First-principles data

According to HSE06 ΔSCF on r²SCAN+rVV10 geometries, a C atom (in CH2O2; bonded to H and 2 O, and to C of the surface) of reacted HCOOH (turned into C2H5O2 (with CH3 from the slab, on Si)) on α-cristobalite SiO2(101) slab terminated by 2.4 Me3SiO and 2.4 OH groups per nm² of surface (surface concentration Γ = 0.61 nm⁻²) (remark: not checked against measurements; one of several forms of this termination; other products may be lower) has a C 1s CLS (ref. C bonded to H and 2 O in HCOOH gas) of -2.93 eV.